DFT results

formula & symmetry & method & refractive index for 589 nm light polarised normal to the c axis & refractive index n in the crystallographic c direction at λ = 589 nm \\
\hline
Ba3ZnNp2O9 & P-3m1 & r²SCAN shifted to the HSE06 gap & 2.15 & 2.16 \\